DFT results

rev-vdW-DF2 predicts that one Ir atom in Pd(111) (substitutional site, top surface layer) has a height of Ir relative to the top atomic plane of the clean surface of -0.17 Å, an off-site relaxation distance of iridium of 0.17 Å, a nearest-neighbor Ir–Pd distance of 2.65 Å, a partial charge on Ir from Bader analysis of -0.03 e and a maximum displacement of the host atoms of 0.04 Å.

rev-vdW-DF2 predicts that Ir_Ni in NiAl(100) (Al-terminated, site depth 4.3 Å) has a height of Ir relative to the top atomic plane of the clean surface of -4.27 Å, an off-site relaxation distance of iridium of 0.04 Å, a nearest-neighbor Ir–Al distance of 2.54 Å, a nearest-neighbor Ir–Ni distance of 2.87 Å, a partial charge on Ir from Bader analysis of -3.10 e and a maximum displacement of the host atoms of 0.09 Å.